Formula  Space group  System  Method  Remark  Transverse ordinary magnetoresistance Δρ/ρ_0 (three-axis mean, B × mean free path = 100 T·nm) [%]  Transverse ordinary magnetoresistance Δρ/ρ_0 (three-axis mean, B × mean free path = 1000 T·nm) [%]  Relative resistivity change from orbital motion in a longitudinal magnetic field, averaged over three axes at Bℓ = 100 T nm [%]  Relative resistivity change from orbital motion in a longitudinal magnetic field, averaged over three axes at Bℓ = 1000 T nm [%]
cubic NiAs₂  -  r2SCAN structure  r2SCAN + Boltzmann transport with a constant mean free path  not checked against measurements  2.9  120  0.57  5.9
KRh₂P₂ (potassium rhodium phosphide)  I4/mmm  r2SCAN structure  r2SCAN + Boltzmann transport with a constant mean free path  not checked against measurements  0.78  29  0.34  14
delafossite CoPdO₂  R3̄m  r2SCAN structure  PBEsol + Boltzmann transport with a constant mean free path  not checked against measurements  0.36  21  0.091  6.6
ZrTi2O  Cmmm  r2SCAN structure, axes c < a < b  HSE06 + Boltzmann transport with a constant mean free path  not checked against measurements  1.2  32  0.49  15
α-PdBi₂  C2/m  r2SCAN structure, axes b < c < a  PBEsol + Boltzmann transport with a constant mean free path  not checked against measurements  3.5  69  1.8  33
WP2  Cmc21  r2SCAN structure, axes a < c < b  HSE06 + Boltzmann transport with a constant mean free path  not checked against measurements  0.64  35  0.11  5.5
D019 MgCd3  P63/mmc  r2SCAN structure  r2SCAN + SOC + Boltzmann transport with a constant mean free path  not checked against measurements  5.2  110  2.8  39
Pt₂NiGe (platinum nickel germanide)  Fmmm  r2SCAN structure, axes a < b < c  LAK + Boltzmann transport with a constant mean free path  not checked against measurements  3.8  94  1.6  21
NaTl-type LiCd  Fd3̄m  r2SCAN structure  r2SCAN + Boltzmann transport with a constant mean free path  not checked against measurements  0.52  19  0.34  10
Heusler YPd₂Pb  -  r2SCAN structure  r2SCAN + SOC + Boltzmann transport with a constant mean free path  not checked against measurements; the lattice has imaginary phonons at 295 K in one or more functionals  1.4  43  1.2  28
bcc Rb  -  r2SCAN structure  HSE06 + Boltzmann transport with a constant mean free path  not checked against measurements  0.00  0.022  0.00  0.014
intermetallic LaPt  Cmcm  r2SCAN structure, axes a < c < b  r2SCAN + SOC + Boltzmann transport with a constant mean free path  not checked against measurements  0.93  27  0.40  11
C49 ZrSi₂  -  r2SCAN structure, axes c < a < b  PBEsol + Boltzmann transport with a constant mean free path  not checked against measurements  1.5  48  0.90  27
YIrGe  Pnma  r2SCAN structure, axes b < a < c  LAK + Boltzmann transport with a constant mean free path  not checked against measurements  0.57  27  0.30  11
LaNiC2  Amm2  r2SCAN structure, axes a < b < c  LAK + Boltzmann transport with a constant mean free path  not checked against measurements  0.41  24  0.26  15
intermetallic HfBe₂  P6/mmm  r2SCAN structure  r2SCAN + SOC + Boltzmann transport with a constant mean free path  not checked against measurements; the lattice has imaginary phonons at 295 K in one or more functionals  0.23  10  0.095  3.5